DFT results

r2SCAN ΔSCF on r2SCAN+rVV10 geometries gives a surface O atom (bonded to Hf, and to Mo of the adsorbate; 0.8 Å below the adsorbate-free surface's top heavy atom) beside intact adsorbed MoF6 on amorphous HfO2 with 6.7 OH per nm² (coverage 0.84 per nm²) (remark: its lab check passed, but had no case like this; one small patch, and a learned potential made the glass; partly dissociated, with a bond stretched by over 18%; a bond of the surface opens) an initial-state part of the O 1s shift (relative to the substrate's own line) of 1.81 eV.